Simulation summary

BaCaLa₂Rh (P4/mmm) | optB88-vdW | density of states within about 0.2 eV of the Fermi level: 1.128 states/eV per atom | shear modulus (Hill average): 17.37 GPa | Young's modulus (Hill average): 45.35 GPa | elastic constant C11: 73.97 GPa | elastic constant C12: 25.54 GPa | elastic constant C13: 21.33 GPa
Ag₂Sb (Fm-3m) | WC | density of states within about 0.2 eV of the Fermi level: 0.387 states/eV per atom | mean Fermi velocity: 8.941 10⁵ m/s
TaZrCN (Pmm2), using the HfZrCN cell parameters | DFT-r2SCAN | density of states within about 0.2 eV of the Fermi level: 0.225 states/eV per atom
CaAl₂Ge₂ (P-3m1), using the YAl₂Ge₂ cell parameters | rev-vdW-DF2 | density of states within about 0.2 eV of the Fermi level: 0.201 states/eV per atom